First-principles data

| crystal | space group | case | functional | remark | strain perpendicular to the (0001) plane [%] |
|---|---|---|---|---|---|
| CdMgC2S6 | R-3 | +1% biaxial strain in the (0001) plane | r2SCAN | - | -1.137 |
| CdZnSe2 | P3m1 | +1% biaxial strain in the (0001) plane | PBEsol | - | -0.724 |
| Re1 S8 Ti2 W1 | P-6m2 | under biaxial strain of -0.8% in the (0001) plane | PBE+D3(BJ) | - | 0.224 |
| Se4 Sn1 V1 | P3m1 | under biaxial strain of -2% in the (0001) plane | PBE+D3(BJ) | - | 2.232 |
| Hf3Al3C5 | P63/mmc | -0.5% biaxial strain in the (0001) plane | PBE | - | 0.250 |
| C1 Ge2 Pb1 Si2 | P3m1 | under biaxial strain of +0.8% in the (0001) plane | rVV10 | - | -0.069 |
| Cu1 Ga1 S2 | R-3m | under biaxial strain of +1.5% in the (0001) plane | r2SCAN | - | -1.140 |
| In1 Li1 Te2 | P3m1 | under biaxial strain of +1.5% in the (0001) plane | PBEsol | - | -1.135 |
| Ni2 S1 Sc2 Sn1 | R3m | under biaxial strain of -1% in the (0001) plane | PBEsol | - | 0.669 |
| In1 O3 Sc1 | R3c | under biaxial strain of +1% in the (0001) plane | PBEsol | - | -1.015 |
| Mo1 Se6 Ta1 V2 | R3 | under biaxial strain of +2.25% in the (0001) plane | PBE | doubtful | -2.487 |
| Mo7 N8 W1 | P-6m2 | under biaxial strain of -0.8% in the (0001) plane | PBE | - | 0.427 |
| C2 Si1 Ta1 Ti2 | P6_3mc | under biaxial strain of +2.25% in the (0001) plane | PBE | - | -1.885 |
| Cd2 Hf1 | P6_3/mmc | under biaxial strain of -1% in the (0001) plane | PBEsol | - | 0.759 |
| ScSbSe2Te | R3m | +0.8% biaxial strain in the (0001) plane | PBE+D3(BJ) | - | -0.536 |
| hcp Cu | - | under biaxial strain of +0.8% in the (0001) plane | PBEsol | - | -0.529 |
| ScN | P63/mmc | +1.5% biaxial strain in the (0001) plane | LDA | - | -0.659 |
| wurtzite SiC | - | under biaxial strain of -1% in the (0001) plane | PBE | - | 0.189 |
| TiMo2C3 | P-6m2 | +1.5% biaxial strain in the (0001) plane | PBE | - | -0.558 |
| HfZrSSe3 | P3m1 | -0.75% biaxial strain in the (0001) plane | PBE+D3(BJ) | - | 0.292 |
| Ag1 I3 Na2 | P-3m1 | under biaxial strain of +0.8% in the (0001) plane | PBEsol | - | -0.853 |
| Hf2 S10 Sn1 Zr2 | P-3m1 | under biaxial strain of -0.75% in the (0001) plane | PBE+D3(BJ) | - | 0.331 |
| PtCoO2 | R-3m | -0.75% biaxial strain in the (0001) plane | PBE | - | 0.380 |
| Nb1 Se2 Te2 W1 | P3m1 | under biaxial strain of +3% in the (0001) plane | rev-vdW-DF2 | - | -1.415 |
| Ge1 Ni4 Si3 | R3 | under biaxial strain of -1% in the (0001) plane | PBE | - | 1.130 |
| C1 N4 Ti2 W3 | P3m1 | under biaxial strain of -0.5% in the (0001) plane | PBEsol | - | 0.200 |
| Mo7 N8 Ru1 | P-3m1 | under biaxial strain of -0.5% in the (0001) plane | PBEsol | - | 0.290 |
| Al2 Ga3 N6 Sc1 | P31m | under biaxial strain of +1% in the (0001) plane | PBEsol | - | -0.769 |
| hcp Mg | - | under biaxial strain of +2% in the (0001) plane | PBEsol | - | -0.949 |
| Ge1 Sb2 Sn1 Te5 | R3m | under biaxial strain of -1.2% in the (0001) plane | r2SCAN+rVV10 | - | 1.193 |
| Be3 C1 S1 | P3m1 | under biaxial strain of -2.4% in the (0001) plane | PBE+D3(BJ) | doubtful | -0.775 |
| Mo1 O9 W2 | P-3m1 | under biaxial strain of +1% in the (0001) plane | PBE | - | -1.142 |